PtAl2 (space group Fm-3m), off-center O on Pt's site by RPBE + defect scattering theory (remark: not checked against measurements) -> dilute-limit defect resistivity per at.% 13.7 μΩ cm per at.%
chlorine-terminated Si(001)-2×1 surface with SB steps in the rebonded configuration, reaction H(g) + Cl* → HCl(g) (abstraction by a radical) at a surface Si atom that is rebonded to a step, cell cross-section 4.73 nm² parallel to the surface by HSE06-D3(BJ)//r2SCAN+rVV10 with a CCSD(T) cluster correction (remark: not checked against measurements) -> reactant adsorption energy (negative if bound) -0.03 eV, E(separated products) − E(separated reactants) -0.38 eV, energy of the adsorbed products relative to the separated reactants, before desorption -0.52 eV, desorption energy of the gaseous product 0.14 eV
HF on hydroxylated β-Ga$_{2}$O$_{3}$(010) with 5.8 nm⁻² terminal and 5.8 nm⁻² bridging OH, intact molecule, surface coverage 0.73 nm^-2 by RPBE-D3//r2SCAN+rVV10 (remark: not checked against measurements; at best metastable, as a reacted form is lower in r2SCAN+rVV10) -> adsorption energy (negative if bound) -0.69 eV
a single Ru adatom at a B step (with a triangular microfacet), with Sb in every third site of its edge, of Ru(0001) by DFT (PBEsol) (remark: the same calculation in r2SCAN+rVV10 missed its lab check on metal adatoms; the adatom is metastable, as it's lower once it enters or rearranges the surface; functionals disagree on its spin; the added element's arrangement is assumed) -> E$_{ads}$ at the step foot (vs. free atom, negative = bound) -6.799 eV
the reaction (CH3)3CN* → CH3C(CH2)(CH3)N* + H* on Si-terminated hexagonal MoSi2(10-11) by rev-vdW-DF2 (remark: this method missed its lab check; the surface itself rearranges) -> forward activation barrier from the adsorbed reactant 1.72 eV
aqueous [Ni(NH$_{3}$)$_{3}$(OH)(H$_{2}$O)$_{2}$]⁺ ion, octahedral structure, 2S + 1 = 3 by ωB97M-V/SMD//B3LYP-D4 with no outer waters -> lowest Wiberg bond order from Ni to ammonia 0.22, highest Wiberg bond order from Ni to ammonia 0.23, Wiberg bond index (WBI) between Ni and the hydroxo ligand 0.22, Ni–O(H2O) WBI 0.11
SiMe3(NEt2) adsorbed on amorphous SiO2 with 4.1 OH per nm², coverage 0.69 per nm², intact by r2SCAN+rVV10 (remark: this method missed its lab check; one small patch, and a learned potential made the glass; the surface is metastable, as it has a lower form; at best metastable, as a reacted form is lower in r2SCAN+rVV10) -> adsorption energy (negative if bound) -1.06 eV
dissociative (e,2e) reaction of gas-phase CoHCl leading to neutral CoCl and the H⁺ ion by CCSD(T)//ωB97X-D3(BJ) (remark: not checked against measurements; spin-contaminated) -> thermodynamic energy threshold E$_{thr}$ at 0 K 16.46 eV